ordered In0.5Ga0.5P0.5Sb0.5 [Pmm2, no. 25] was studied in HSE06+D3(BJ) (remark: doubtful: it includes the strain energy of another functional's geometry), where its energy of mixing from In2PSb and Ga2PSb in the P-4m2 structure equals 20.08 meV/atom.